Crystal	Case	Functional	Remark	Energy of the transition state relative to the neutral passivated site alone and HCl in the gas [eV]	Energy of the final state relative to the neutral passivated site alone and HCl in the gas [eV]	Reaction energy from separated reactants to separated products [eV]
silicon dangling bond back-bonded to three oxygen atoms near the interface of SiO2 with Si(110)	4.3 Å into the amorphous SiO2 from interface 2, total charge 0, reaction: Si-H + HCl → Si-Cl + H2	RPBE	one path at one site in one model; not checked against measurements	2.87	0.38	0.00